Computed values

Task: estimate the r2SCAN+rVV10 result for PbNbSe2 (P6_3/mmc, #194).
Answer: ρ 7.85 g/cm3, E_compound − E_competing phases -18 meV per atom, cohesive energy Ec 4.66 eV/atom and electronic DOS g(EF) 0.44 per eV per atom

Q: What does DFT-r2SCAN give for SnTa2O6 (C2/c, #15)?
A: The ρ is 8.20 g/cm3, the E_compound − E_competing phases is -28 meV per atom and the cohesive energy Ec is 6.77 eV/atom.

Task: estimate the DFT-r2SCAN result for LuAsO4 (I4_1/amd, #141).
Answer: ρ 6.86 g/cm3 and E_compound − E_competing phases -210 meV per atom

Task: estimate the vdW-DF-cx result for LiCuThI6 (P3).
Answer: ρ 5.42 g/cm3

Task: estimate the DFT-r2SCAN result for ZrAuAl (F-43m).
Answer: ρ 8.40 g/cm3, E_compound − E_competing phases 24 meV per atom and cohesive energy Ec 4.90 eV/atom

Q: What does DFT-r2SCAN give for ThSb2 (P4/nmm, #129)?
A: The ρ is 8.82 g/cm3, the E_compound − E_competing phases is -61 meV per atom, the cohesive energy Ec is 4.60 eV/atom and the electronic DOS g(EF) is 0.34 per eV per atom.

Q: What does r2SCAN+U give for Na3CoF6 (P2_1/c, #14)?
A: The ρ is 3.31 g/cm3 and the E_compound − E_competing phases is -31 meV per atom.

Q: What does DFT-r2SCAN give for CsTaB2O6 (Amm2)?
A: The ρ is 4.90 g/cm3, the E_compound − E_competing phases is -19 meV per atom and the cohesive energy Ec is 6.60 eV/atom.

Task: estimate the DFT-r2SCAN result for Cd2P2O7 (C2/m, #12).
Answer: ρ 4.82 g/cm3, E_compound − E_competing phases -37 meV per atom and cohesive energy Ec 4.74 eV/atom
Measurements on Cd2P2O7 (P-1) find a density of 4.886 g/cm³ (X-ray cell).

Task: estimate the DFT-r2SCAN result for Cs2H6TeO6Cl2 (P21/c).
Answer: ρ 3.55 g/cm3, E_compound − E_competing phases -7 meV per atom and cohesive energy Ec 3.52 eV/atom

Task: estimate the r2SCAN+rVV10 result for In2Te3 (R-3c, #167).
Answer: ρ 6.31 g/cm3, cohesive energy Ec 2.90 eV/atom and electronic DOS g(EF) 0.035 per eV per atom
Experiment gives In2Te3 (F-43m) a cohesive energy of 2.72 eV per atom (heats of formation). Experiment gives In2Te3 (fcc, F-43m) a density of 5.78 g/cm³.

Q: What does DFT-r2SCAN give for double perovskite NaLa2TaO6?
A: The ρ is 6.91 g/cm3, the E_compound − E_competing phases is -5 meV per atom and the cohesive energy Ec is 6.75 eV/atom.